Within r2SCAN shifted to the HSE06 gap, Y$_3$BaF$_{11}$ in P$\bar{1}$ is found to have a long-wavelength limit of the optical refractive index n$_∞$ of 1.55, an ε$_{inf}$ of 2.40, an index of refraction n for 589 nm light of 1.56, a birefringence Δn at long wavelengths of 0.017, a birefringence (λ = 589 nm) of 0.017 and an Abbe value of 98.

Within r²SCAN, RuIrB2 in P-6m2 is found to have an interband ε$_2$ at 3 eV of 9.8 and an interband ε$_2$ at 5 eV of 14.

PtCr$_3$B$_3$ in Cmcm was studied in r²SCAN, where its magnetic moment equals 0.00 Bohr magnetons per atom.

CaCu6Sn6 in Immm was studied in r²SCAN, where its mean atoms-in-molecules (AIM) charge on Ca equals 1.31 e, its mean atoms-in-molecules (AIM) charge on Cu equals -0.13 e and its mean atoms-in-molecules (AIM) charge on Sn equals -0.09 e.

Within r²SCAN, Yb2SnNbO6 in C2/m is found to have a μ$_{0M}$ of 0.082 T and a spin polarisation at the Fermi level of -100 %.

ZnNa$_2$B$_6$O$_{11}$ in C2/c was studied in r²SCAN, where its conduction-band density-of-states effective mass equals 0.62 mₑ, its conduction band effective density of states N$_c$ at 300 K equals 1.2e+19 cm⁻³, its CB1–CB2 separation equals 0.88 eV, its hole mass equals 9.9 mₑ, its m*$_{DOS}$,h equals 18 mₑ and its effective density of states for holes at T = 300 K equals 1.9e+21 cm⁻³.

Within r²SCAN, Au$_4$Ag$_4$Pd$_3$ in Amm2 is found to have an optical reflectivity R at 450 nm of 51 %, an optical reflectivity R at 550 nm of 55 %, an optical reflectivity R at 633 nm of 58 % and an optical reflectivity R at 650 nm of 59 %.

LaYC in C2/m was studied in r2SCAN+rVV10, where its 5d-projected electron count per La site in the occupied bands equals 2.1, its 4f-projected electron count per La site in the occupied bands equals 0.1, its La 4f-band center vs. E$_F$ (occupied states) equals -1.59 eV, its 4d-projected electron count per Y site in the occupied bands equals 1.8, its 2p-projected electron count per C site in the occupied bands equals 3.2 and its C 2p-band center vs. E$_F$ (occupied states) equals -1.89 eV.